Relaxed structures from a DFT study of these cases:
- a regular C-C bond with added Cl near the interface of SiO2 on the polar faces of 4H-SiC (model 4)
- a regular C-C bond near the interface of SiO2 on the polar faces of 4H-SiC (model 4)

They can include metastable forms and reference structures, such as a clean host or a free molecule. Learned potentials proposed many of the starting structures, and made any amorphous part.

A periodic cell (C92ClH8O62Si118, net moment 1 μB), relaxed in r2SCAN:
281
Lattice="11.0972 0 0 -0.4268 11.089 0 -0.2095 -0.4619 25.8273" pbc="T T T"
C 10.212 9.204 0.549
C 8.888 4.107 0.646
C 1.647 0.382 0.702
C 9.739 1.112 0.712
C 6.714 1.907 0.681
C 0.766 3.318 0.702
C 7.177 9.954 0.684
C 4.181 10.653 0.733
C 3.77 2.563 0.822
C 5.922 4.705 0.806
C 2.947 5.521 0.77
C -0.044 6.267 0.753
C 8.045 7.021 0.787
C 5.071 7.724 0.818
C 2.182 8.548 0.755
Si 6.315 0.142 1.251
Si 0.352 1.597 1.335
Si 8.451 2.359 1.294
Si 2.481 3.805 1.349
Si 10.596 4.556 1.336
Si 1.68 6.775 1.295
Si 9.77 7.509 1.3
Si 0.805 9.736 1.301
Si 8.921 10.449 1.254
Si 3.35 0.83 1.367
Si 7.629 5.292 1.368
Si 4.645 5.995 1.356
Si 6.77 8.227 1.377
Si 5.446 3.045 1.51
Si 3.842 8.959 1.505
C 6.348 0.119 3.189
C 0.362 1.588 3.225
C 8.469 2.338 3.207
C 2.49 3.801 3.249
C 10.603 4.545 3.23
C 1.662 6.777 3.211
C 9.765 7.512 3.209
C 0.795 9.714 3.205
C 8.912 10.451 3.176
C 3.354 0.835 3.257
C 5.476 3.048 3.343
C 7.624 5.282 3.258
C 4.655 6.005 3.257
C 6.775 8.246 3.259
C 3.809 8.975 3.338
Si 9.749 1.094 3.833
Si -0.053 6.279 3.839
Si 10.183 9.227 3.839
Si 7.202 9.976 3.838
Si 1.641 0.351 3.857
Si 6.778 1.822 3.88
Si 3.758 2.562 3.904
Si 0.783 3.313 3.863
Si 8.903 4.05 3.867
Si 5.923 4.786 3.905
Si 2.932 5.529 3.858
Si 8.061 7.013 3.864
Si 5.084 7.731 3.904
Si 2.075 8.486 3.872
Si 4.228 10.716 3.886
C 1.641 0.354 5.746
C 9.747 1.095 5.734
C 0.784 3.309 5.749
C 2.928 5.529 5.747
C -0.06 6.271 5.733
C 10.179 9.23 5.731
C 7.198 9.976 5.736
C 6.775 1.827 5.769
C 3.772 2.565 5.778
C 8.903 4.044 5.757
C 5.921 4.786 5.78
C 8.053 7.008 5.751
C 5.072 7.741 5.775
C 2.068 8.489 5.752
C 4.22 10.713 5.767
Si 8.05 0.601 6.397
Si 5.066 1.341 6.409
Si 2.063 2.083 6.391
Si 10.18 2.813 6.392
Si 7.202 3.552 6.405
Si 4.206 4.292 6.391
Si 1.217 5.035 6.37
Si 9.331 5.772 6.377
Si 6.345 6.511 6.397
Si 3.355 7.253 6.381
Si 0.359 7.997 6.373
Si 8.471 8.739 6.37
Si 5.498 9.475 6.39
Si 2.503 10.216 6.378
Si 10.599 10.955 6.368
C 11.021 -0.128 8.258
C 8.043 0.605 8.299
C 5.065 1.336 8.307
C 2.066 2.09 8.28
C 10.182 2.813 8.301
C 7.202 3.553 8.304
C 4.209 4.283 8.277
C 1.218 5.035 8.258
C 9.323 5.771 8.269
C 6.331 6.51 8.279
C 3.353 7.252 8.267
C 0.354 7.998 8.266
C 8.461 8.739 8.263
C 5.497 9.473 8.284
C 2.502 10.216 8.265
Si 1.636 0.361 8.87
Si 9.744 1.088 8.933
Si 6.768 1.835 8.945
Si 3.776 2.562 8.917
Si 0.792 3.325 8.919
Si 8.912 4.051 8.93
Si 5.911 4.783 8.906
Si 2.93 5.518 8.878
Si -0.064 6.261 8.877
Si 8.034 7.008 8.879
Si 5.057 7.75 8.903
Si 2.073 8.488 8.877
Si 10.164 9.24 8.877
Si 7.197 9.972 8.928
Si 4.212 10.689 8.916
C 1.626 0.362 10.728
C 2.937 5.507 10.747
C -0.061 6.26 10.75
C 8.024 7.011 10.746
C 9.735 1.089 10.842
C 3.773 2.536 10.815
C 0.797 3.334 10.828
C 8.916 4.058 10.835
C 5.904 4.782 10.788
C 5.056 7.752 10.793
C 2.068 8.482 10.751
C 10.157 9.243 10.751
C 7.192 9.982 10.833
C 4.213 10.67 10.806
C 6.762 1.844 10.852
Si 1.655 6.743 11.343
Si 9.747 7.503 11.315
Si 0.777 9.728 11.335
Si 3.33 0.782 11.397
Si 0.36 1.593 11.407
Si 2.53 3.792 11.432
Si 7.612 5.29 11.406
Si 4.626 6.027 11.39
Si 6.766 8.254 11.422
Si 6.327 0.116 11.484
Si 8.47 2.343 11.493
Si 5.456 3.069 11.453
Si 10.622 4.575 11.493
Si 3.753 8.946 11.458
Si 8.898 10.441 11.508
C 9.739 7.494 13.13
C 1.671 6.721 13.182
C 0.76 9.732 13.17
C 3.277 0.606 13.251
C 0.35 1.601 13.265
C 7.61 5.31 13.286
C 4.619 6.044 13.263
C 6.777 8.262 13.318
C 6.3 0.131 13.396
C 8.44 2.367 13.417
C 5.359 3.144 13.383
C 2.649 3.799 13.359
C 3.729 8.888 13.419
H 3.548 1.622 13.546
C 10.66 4.596 13.493
C 8.899 10.417 13.536
Si 8.105 7.036 13.813
Si 1.575 0.304 13.855
C 3.925 3.162 13.931
Si 5.89 4.867 13.899
Si 2.929 5.573 13.897
Si -0.011 6.472 13.93
Si 5.095 7.705 13.923
Si 1.866 8.422 13.916
Si 10.305 9.073 13.937
Si 9.756 1.112 13.997
Si 6.705 1.882 14.045
Si 0.867 3.279 13.978
Si 8.874 4.123 14.028
Si 4.158 10.612 13.957
Si 7.119 9.96 14.073
C 0.353 8.004 15.154
O 8.432 7.012 15.427
O 1.405 0.379 15.501
O 5.747 4.985 15.527
O 2.843 5.558 15.533
O 5.379 7.553 15.547
O 10.002 1.207 15.633
Cl 3.807 2.605 15.572
O 0.816 3.007 15.611
O 4.191 10.512 15.596
O 6.937 1.98 15.666
O 8.627 4.386 15.652
O 6.764 9.919 15.711
Si 0.423 1.512 16.165
H 0.358 8.057 16.235
Si 8.483 5.787 16.494
Si 5.659 6.275 16.524
Si 5.415 10.214 16.615
Si 2.936 5.583 17.151
Si 6.715 1.883 17.266
O 7.088 6.089 17.326
O 9.826 5.789 17.383
O 6.072 0.438 17.524
O 4.359 6.328 17.495
O 1.48 6.192 17.553
O 0.554 1.448 17.749
O 5.673 3.023 17.725
O 4.92 9.194 17.798
O 3.218 4.219 17.987
O 8.035 1.901 18.227
Si 0.003 6.262 18.24
O -0.352 7.805 18.602
Si 4.5 3.525 18.718
Si 0.245 0.91 19.235
O 10.498 10.417 19.185
Si 4.59 9.659 19.329
O 3.911 -0.253 19.431
O 3.797 2.299 19.452
O 0.085 5.272 19.541
Si -0.011 8.987 19.651
O 10.138 1.831 19.82
Si 8.512 1.963 19.789
O 5.341 4.406 19.803
O 1.591 9.034 19.79
O 5.948 10.115 20.022
O 1.603 0.997 20.108
Si 3.221 1 20.169
O 2.292 6.501 20.243
O 4.053 8.416 20.23
O 7.897 3.38 20.34
Si 2.551 8.054 20.649
Si 1.123 5.479 20.748
O 8.03 0.769 20.793
Si 6.446 3.897 20.889
O 8.219 9.239 20.926
O 10.578 8.524 21.12
Si 7.08 10.363 21.105
O 1.845 4.174 21.389
O 5.827 2.582 21.595
O 3.659 1.092 21.74
O 8.603 6.74 21.743
Si 9.149 8.263 21.804
O 6.586 5.111 21.939
O 0.419 6.192 22.022
O 2.16 8.228 22.229
Si 4.585 2.159 22.516
O 6.565 10.075 22.618
Si 7.525 6.104 22.78
Si 2.462 4.377 22.895
O 3.804 3.513 22.951
Si 1.401 7.031 23.038
O 2.624 5.955 23.311
O 6.656 7.374 23.389
O 9.175 8.578 23.409
Si 6.259 8.941 23.739
O 5.209 1.533 23.883
O 8.28 5.184 23.922
O 4.65 9.019 23.947
O 7.657 2.554 24.043
O 2.977 -0.355 24.133
O 1.013 1.427 24.101
O 10.127 3.234 24.091
O 1.476 3.924 24.067
O -0.016 10.056 24.069
O 0.323 7.463 24.17
Si 10.371 8.68 24.511
Si 8.666 3.722 24.585
Si 1.481 -0.003 24.673
Si 0.484 2.839 24.683
Si 6.276 2.271 24.856
Si 3.472 9.614 24.867
O 7.045 9.466 25.058
O 5.743 3.83 25.214
O 2.454 8.318 25.191
H 9.533 0.66 25.439
H 2.774 5.067 25.507
H -0.258 5.787 25.485
H 7.794 6.559 25.524
H 3.627 2.114 25.555
H 4.804 7.267 25.553

A periodic cell (C92ClH8O62Si118, charge +1), relaxed in HSE06:
281
Lattice="11.0972 0 0 -0.4268 11.089 0 -0.2095 -0.4619 25.8273" pbc="T T T"
C 10.215 9.208 0.566
C 1.645 0.388 0.73
C 9.737 1.119 0.733
C 6.71 1.915 0.701
C 0.762 3.326 0.726
C 8.884 4.118 0.664
C 7.176 9.957 0.685
C 3.769 2.57 0.847
C 5.92 4.71 0.819
C 2.944 5.53 0.794
C -0.044 6.278 0.778
C 8.045 7.027 0.809
C 5.068 7.732 0.844
C 2.185 8.56 0.774
C 4.18 10.661 0.763
Si 6.317 0.147 1.266
Si 8.449 2.369 1.308
Si 1.68 6.788 1.318
Si 9.768 7.517 1.323
Si 0.804 9.741 1.321
Si 8.919 10.453 1.264
Si 3.348 0.837 1.391
Si 0.349 1.604 1.355
Si 2.478 3.813 1.368
Si 10.593 4.566 1.353
Si 7.625 5.3 1.387
Si 4.644 6 1.375
Si 6.769 8.235 1.395
Si 5.444 3.053 1.53
Si 3.841 8.967 1.532
C 6.349 0.124 3.205
C 0.361 1.595 3.244
C 8.467 2.346 3.222
C 10.6 4.555 3.247
C 1.66 6.788 3.231
C 9.761 7.522 3.23
C 0.792 9.722 3.225
C 8.909 10.457 3.189
C 3.353 0.843 3.28
C 2.487 3.809 3.267
C 7.62 5.29 3.276
C 4.653 6.013 3.276
C 6.773 8.254 3.277
C 5.475 3.056 3.365
C 3.807 8.983 3.365
Si 9.747 1.099 3.841
Si -0.056 6.289 3.849
Si 1.639 0.359 3.869
Si 6.777 1.828 3.89
Si 3.756 2.57 3.916
Si 0.779 3.321 3.871
Si 8.9 4.058 3.875
Si 5.922 4.794 3.917
Si 2.929 5.539 3.867
Si 8.058 7.021 3.877
Si 5.084 7.738 3.918
Si 2.072 8.497 3.887
Si 10.181 9.237 3.852
Si 7.201 9.982 3.85
Si 4.228 10.724 3.899
C 9.746 1.098 5.744
C -0.065 6.282 5.743
C 10.178 9.241 5.748
C 1.641 0.364 5.761
C 6.774 1.832 5.783
C 3.769 2.575 5.792
C 0.778 3.317 5.759
C 8.897 4.052 5.764
C 5.918 4.794 5.793
C 2.924 5.541 5.757
C 8.049 7.016 5.768
C 5.071 7.75 5.793
C 2.066 8.502 5.769
C 7.197 9.98 5.752
C 4.221 10.722 5.785
Si 8.051 0.604 6.4
Si 5.063 1.351 6.415
Si 2.059 2.093 6.392
Si 10.171 2.819 6.387
Si 7.197 3.558 6.407
Si 4.202 4.305 6.39
Si 1.211 5.046 6.366
Si 9.327 5.779 6.379
Si 6.342 6.517 6.408
Si 3.352 7.266 6.384
Si 0.357 8.007 6.379
Si 8.472 8.745 6.38
Si 5.497 9.482 6.401
Si 2.503 10.229 6.387
Si 10.603 10.965 6.379
C -0.062 -0.116 8.28
C 8.048 0.602 8.302
C 5.059 1.349 8.32
C 2.059 2.106 8.284
C 10.164 2.817 8.29
C 7.193 3.556 8.308
C 4.2 4.302 8.276
C 1.207 5.047 8.252
C 9.317 5.775 8.273
C 6.326 6.511 8.298
C 3.349 7.269 8.27
C 0.355 8.009 8.274
C 8.469 8.741 8.279
C 5.496 9.48 8.305
C 2.506 10.233 8.281
Si 1.653 0.384 8.886
Si 9.747 1.093 8.927
Si 6.773 1.832 8.93
Si 3.766 2.589 8.901
Si 0.766 3.337 8.891
Si 8.9 4.056 8.92
Si 5.901 4.78 8.907
Si 2.916 5.538 8.858
Si -0.071 6.271 8.87
Si 8.033 7.007 8.883
Si 5.051 7.754 8.908
Si 2.071 8.504 8.875
Si 10.175 9.25 8.884
Si 7.205 9.969 8.926
Si 4.213 10.703 8.924
C 2.91 5.537 10.721
C -0.073 6.276 10.746
C 1.668 0.403 10.772
C 9.745 1.088 10.841
C 6.776 1.823 10.837
C 3.754 2.595 10.804
C 0.745 3.35 10.779
C 8.893 4.061 10.829
C 5.885 4.761 10.809
C 8.022 7 10.756
C 5.047 7.747 10.809
C 2.07 8.509 10.754
C 10.184 9.259 10.767
C 7.212 9.964 10.832
C 4.222 10.691 10.839
Si 1.639 6.774 11.327
Si 9.744 7.517 11.312
Si 3.389 0.869 11.4
Si 0.364 1.621 11.395
Si 5.462 3.022 11.421
Si 2.443 3.844 11.377
Si 7.586 5.278 11.41
Si 4.597 6.01 11.383
Si 6.768 8.238 11.417
Si 0.806 9.766 11.351
Si 6.367 0.094 11.469
Si 8.484 2.34 11.472
Si 10.585 4.597 11.474
Si 3.751 8.956 11.455
Si 8.915 10.441 11.502
C 9.722 7.535 13.127
C 2.299 3.962 13.236
C 1.64 6.794 13.167
C 0.85 9.85 13.198
C 3.515 0.947 13.347
C 0.375 1.643 13.256
C 7.514 5.255 13.295
C 4.561 5.981 13.26
C 6.772 8.221 13.31
C 6.394 0.07 13.388
C 8.504 2.353 13.399
C 5.366 2.886 13.375
C 3.729 8.91 13.421
C 10.544 4.662 13.48
C 8.933 10.409 13.528
H 3.027 3.286 13.649
Si 8.087 6.999 13.81
Si 1.672 0.443 13.887
C 4.256 2.082 13.913
Si 5.788 4.754 13.924
Si 2.837 5.592 13.87
Si -0.039 6.519 13.917
Si 5.092 7.66 13.912
Si 1.869 8.467 13.924
Si 10.344 9.122 13.92
Si 9.811 1.091 13.984
Si 6.869 1.764 14.047
Si 0.706 3.366 13.953
Si 8.819 4.132 14.021
Si 4.28 10.592 13.977
Si 7.177 9.89 14.069
C 0.358 8.042 15.139
O 8.442 6.963 15.412
O 1.49 0.494 15.517
O 5.645 4.896 15.539
O 2.804 5.498 15.5
O 5.376 7.49 15.524
O 10.048 1.186 15.615
Cl 3.946 2.328 15.569
O 0.785 3.065 15.586
O 8.583 4.35 15.647
O 4.282 10.495 15.602
O 7.007 1.905 15.661
O 6.817 9.835 15.7
Si 0.437 1.572 16.174
H 0.332 8.106 16.22
Si 8.46 5.749 16.492
Si 5.609 6.215 16.513
Si 5.496 10.146 16.634
Si 2.912 5.505 17.115
Si 6.801 1.817 17.274
O 7.046 6.038 17.285
O 9.791 5.751 17.391
O 6.215 0.353 17.533
O 1.451 6.06 17.547
O 4.303 6.302 17.465
O 5.7 2.908 17.691
O 0.542 1.491 17.755
O 3.294 4.105 17.846
O 4.941 9.151 17.797
O 8.106 1.901 18.229
Si -0.018 6.212 18.241
O -0.321 7.776 18.547
Si 4.542 3.456 18.679
O -0.564 10.393 19.123
Si 0.265 0.885 19.229
Si 4.605 9.604 19.339
O 3.958 -0.28 19.44
O 3.806 2.272 19.437
O 0.034 5.259 19.563
Si 0 8.958 19.608
O 5.389 4.362 19.729
Si 8.537 1.941 19.811
O 1.599 9.006 19.763
O 10.157 1.771 19.859
O 5.968 10.019 20.035
O 1.634 0.956 20.081
Si 3.249 0.971 20.169
O 2.246 6.469 20.238
O 4.038 8.358 20.207
O 7.921 3.361 20.342
Si 2.534 8.018 20.636
O 7.986 0.755 20.776
Si 1.075 5.465 20.77
Si 6.466 3.893 20.867
O 8.256 9.269 20.951
O 10.576 8.489 21.064
Si 7.079 10.342 21.12
O 1.791 4.16 21.407
O 5.83 2.599 21.587
O 3.682 1.092 21.734
O 8.592 6.751 21.742
Si 9.168 8.259 21.803
O 6.591 5.128 21.89
O 0.388 6.189 22.04
O 2.149 8.204 22.211
Si 4.592 2.174 22.511
O 6.557 10.061 22.628
Si 7.512 6.109 22.77
O 3.798 3.523 22.914
Si 2.444 4.365 22.897
Si 1.39 7.02 23.036
O 2.603 5.942 23.304
O 6.646 7.373 23.388
O 9.212 8.567 23.405
Si 6.249 8.934 23.755
O 5.21 1.569 23.887
O 8.25 5.183 23.918
O 4.645 9.026 23.979
O 0.979 1.419 24.132
O 7.659 2.558 24.073
O 10.129 3.267 24.114
O 1.499 3.896 24.092
O -0.003 10.051 24.094
O 2.976 -0.345 24.169
O 0.343 7.463 24.189
Si 10.387 8.675 24.525
Si 8.66 3.737 24.599
Si 1.477 0.001 24.701
Si 0.477 2.841 24.705
Si 6.274 2.286 24.876
Si 3.469 9.622 24.9
O 7.04 9.443 25.076
O 5.743 3.838 25.247
O 2.456 8.331 25.233
H 9.535 0.67 25.461
H 2.769 5.076 25.531
H -0.261 5.805 25.511
H 7.799 6.558 25.547
H 3.629 2.117 25.582
H 4.792 7.279 25.58

A periodic cell (C92ClH8O62Si118, charge +1), relaxed in HSE06:
281
Lattice="11.0972 0 0 -0.4268 11.089 0 -0.2095 -0.4619 25.8273" pbc="T T T"
C 10.213 9.21 0.567
C 1.642 0.39 0.73
C 9.735 1.121 0.733
C 6.708 1.917 0.703
C 0.76 3.327 0.726
C 8.883 4.12 0.664
C 7.172 9.961 0.682
C 3.767 2.572 0.847
C 5.919 4.713 0.82
C 2.942 5.532 0.795
C -0.044 6.279 0.778
C 8.044 7.029 0.809
C 5.066 7.735 0.842
C 2.182 8.562 0.775
C 4.177 10.663 0.762
Si 6.314 0.15 1.265
Si 8.448 2.371 1.308
Si 1.679 6.789 1.32
Si 9.768 7.518 1.322
Si 0.802 9.743 1.324
Si 8.916 10.455 1.262
Si 3.346 0.839 1.39
Si 0.348 1.606 1.356
Si 2.476 3.815 1.368
Si 10.593 4.568 1.353
Si 7.624 5.303 1.387
Si 4.643 6.003 1.374
Si 6.767 8.238 1.392
Si 5.443 3.056 1.53
Si 3.839 8.969 1.53
C 6.347 0.127 3.203
C 0.362 1.597 3.245
C 8.468 2.348 3.22
C 10.602 4.556 3.247
C 1.661 6.79 3.233
C 9.763 7.522 3.228
C 0.793 9.724 3.227
C 8.908 10.458 3.188
C 3.353 0.845 3.279
C 2.488 3.811 3.268
C 7.622 5.292 3.275
C 4.654 6.016 3.276
C 6.773 8.256 3.276
C 5.475 3.059 3.364
C 3.807 8.986 3.364
Si 9.747 1.102 3.838
Si -0.054 6.29 3.85
Si 7.199 9.984 3.847
Si 1.64 0.361 3.87
Si 6.778 1.831 3.887
Si 3.757 2.572 3.915
Si 0.781 3.322 3.872
Si 8.902 4.06 3.874
Si 5.923 4.797 3.916
Si 2.93 5.541 3.869
Si 8.06 7.024 3.873
Si 5.082 7.742 3.918
Si 2.074 8.498 3.89
Si 10.181 9.238 3.85
Si 4.228 10.726 3.898
C 9.748 1.101 5.739
C -0.06 6.281 5.746
C 10.179 9.241 5.744
C 7.194 9.983 5.748
C 1.644 0.364 5.762
C 6.776 1.835 5.777
C 3.773 2.576 5.792
C 0.784 3.318 5.761
C 8.903 4.054 5.763
C 5.922 4.799 5.791
C 2.927 5.54 5.759
C 8.053 7.019 5.763
C 5.069 7.754 5.794
C 2.069 8.5 5.774
C 4.22 10.724 5.783
Si 8.052 0.606 6.391
Si 5.067 1.351 6.412
Si 2.066 2.094 6.395
Si 10.178 2.821 6.387
Si 7.203 3.562 6.401
Si 4.207 4.306 6.39
Si 1.217 5.045 6.372
Si 9.331 5.782 6.378
Si 6.346 6.526 6.401
Si 3.354 7.261 6.393
Si 0.359 8.007 6.38
Si 8.471 8.751 6.373
Si 5.494 9.487 6.404
Si 2.505 10.226 6.39
Si 10.602 10.966 6.371
C -0.066 -0.116 8.265
C 8.049 0.605 8.287
C 5.069 1.346 8.313
C 2.075 2.102 8.29
C 10.177 2.818 8.294
C 7.204 3.563 8.298
C 4.214 4.301 8.277
C 1.217 5.04 8.263
C 9.325 5.782 8.272
C 6.333 6.53 8.284
C 3.35 7.254 8.288
C 0.357 8.008 8.276
C 8.464 8.753 8.269
C 5.486 9.488 8.312
C 2.504 10.226 8.287
Si 1.644 0.377 8.873
Si 9.744 1.091 8.915
Si 6.784 1.838 8.918
Si 3.792 2.584 8.902
Si 0.783 3.328 8.9
Si 8.912 4.06 8.915
Si 5.92 4.803 8.889
Si 2.926 5.516 8.882
Si -0.062 6.27 8.872
Si 8.038 7.023 8.871
Si 5.052 7.76 8.914
Si 2.074 8.493 8.885
Si 10.17 9.253 8.872
Si 7.197 9.981 8.925
Si 4.203 10.713 8.937
C 1.641 0.388 10.748
C -0.055 6.268 10.749
C 8.034 7.03 10.74
C 9.732 1.081 10.822
C 6.794 1.837 10.809
C 3.813 2.582 10.805
C 0.775 3.327 10.806
C 8.918 4.066 10.823
C 5.922 4.809 10.766
C 2.927 5.489 10.769
C 5.042 7.761 10.815
C 2.072 8.485 10.768
C 10.171 9.259 10.751
C 7.187 9.986 10.833
C 4.191 10.713 10.868
Si 9.757 7.518 11.299
Si 0.792 9.742 11.326
Si 3.327 0.885 11.401
Si 0.336 1.592 11.382
Si 5.544 3.088 11.407
Si 2.497 3.755 11.399
Si 7.625 5.313 11.386
Si 4.621 6.017 11.388
Si 1.66 6.737 11.353
Si 6.763 8.256 11.416
Si 6.34 0.134 11.477
Si 8.491 2.344 11.467
Si 10.614 4.586 11.467
Si 3.745 8.972 11.476
Si 8.894 10.439 11.494
C 9.766 7.52 13.113
C 0.299 1.581 13.245
C 1.706 6.663 13.201
C 0.82 9.76 13.168
C 5.718 3.145 13.278
C 2.519 3.579 13.348
C 7.637 5.349 13.265
C 4.597 6 13.265
C 6.763 8.249 13.309
C 6.318 0.16 13.389
C 3.269 1.013 13.35
C 8.531 2.362 13.394
C 3.713 8.977 13.447
C 10.628 4.631 13.467
C 8.891 10.395 13.516
H 4.744 2.896 13.655
Si 8.127 7.056 13.803
Si 1.516 0.338 13.862
C 3.143 2.361 13.907
Si 5.942 4.868 13.875
Si 2.932 5.438 13.917
Si -0.003 6.486 13.919
Si 5.074 7.707 13.92
Si 1.891 8.406 13.92
Si 10.326 9.089 13.925
Si 9.747 1.073 13.978
Si 6.853 1.879 14.017
Si 0.685 3.257 13.97
Si 8.867 4.142 14.002
Si 4.17 10.739 13.999
Si 7.104 9.94 14.058
C 0.368 8.014 15.133
O 8.461 7.018 15.412
O 1.368 0.392 15.496
O 5.727 4.95 15.496
O 2.82 5.423 15.534
O 5.356 7.524 15.531
O 9.961 1.131 15.619
O 6.972 1.954 15.648
Cl 3.565 2.444 15.563
O 0.685 2.99 15.595
O 8.623 4.394 15.62
O 4.211 10.611 15.623
O 6.74 9.877 15.683
Si 0.348 1.49 16.181
H 0.374 8.064 16.215
Si 8.484 5.788 16.475
Si 5.639 6.239 16.496
Si 5.433 10.212 16.627
Si 6.742 1.87 17.248
Si 2.92 5.522 17.152
O 7.075 6.075 17.279
O 9.816 5.771 17.372
O 6.199 0.394 17.543
O 1.465 6.13 17.536
O 4.335 6.286 17.456
O 5.574 2.926 17.606
O 0.508 1.434 17.753
O 4.879 9.199 17.777
O 3.225 4.157 17.963
O 8.025 1.995 18.236
Si -0.007 6.233 18.239
O -0.34 7.784 18.57
Si 4.509 3.466 18.696
Si 0.235 0.878 19.247
O 10.503 10.389 19.168
Si 4.582 9.619 19.334
O 3.935 -0.269 19.471
O 3.801 2.276 19.468
O 0.058 5.256 19.542
Si -0.016 8.957 19.637
O 5.415 4.344 19.718
O 10.121 1.781 19.837
Si 8.502 1.963 19.805
O 1.583 9.011 19.776
O 5.962 10.006 20.014
O 1.607 0.974 20.091
Si 3.224 0.982 20.193
O 2.252 6.473 20.238
O 4.027 8.365 20.198
O 7.928 3.375 20.394
Si 2.529 8.023 20.639
O 7.957 0.758 20.751
Si 1.085 5.462 20.762
Si 6.461 3.895 20.888
O 8.251 9.277 20.956
O 10.568 8.485 21.094
Si 7.063 10.343 21.106
O 1.801 4.16 21.406
O 5.816 2.599 21.596
O 8.573 6.756 21.749
O 3.652 1.104 21.759
Si 9.151 8.263 21.816
O 6.563 5.135 21.907
O 0.389 6.183 22.029
O 2.144 8.205 22.214
Si 4.58 2.179 22.524
O 6.538 10.065 22.615
Si 7.496 6.113 22.779
O 3.798 3.534 22.931
Si 2.441 4.369 22.901
Si 1.38 7.02 23.032
O 2.594 5.945 23.308
O 6.634 7.38 23.396
O 9.193 8.57 23.418
Si 6.238 8.944 23.752
O 5.203 1.568 23.896
O 8.24 5.185 23.92
O 4.634 9.03 23.976
O 0.968 1.419 24.132
O 7.655 2.56 24.073
O 10.124 3.271 24.114
O 1.492 3.896 24.09
O -0.01 10.05 24.094
O 2.969 -0.341 24.169
O 0.33 7.461 24.18
Si 10.379 8.676 24.527
Si 8.654 3.739 24.599
Si 1.47 0.001 24.701
Si 0.47 2.842 24.705
Si 6.271 2.288 24.879
Si 3.46 9.625 24.899
O 7.028 9.46 25.071
O 5.743 3.841 25.248
O 2.446 8.335 25.233
H 9.535 0.673 25.461
H 2.764 5.079 25.532
H -0.254 5.805 25.512
H 7.796 6.561 25.546
H 3.627 2.12 25.582
H 4.794 7.283 25.578
